[HSE12s] Cs2LaScCd2S6 (C2/m), 1 + 1 superlattice: strong-absorption onset (α = 10 μm⁻¹) = 3.987 eV, reflectance (589 nm) = 14.65 %, n(589 nm) = 2.240, extinction coefficient κ (λ = 589 nm) = 0.000, n(193 nm) = 2.102, extinction coefficient κ (λ = 193 nm) = 1.280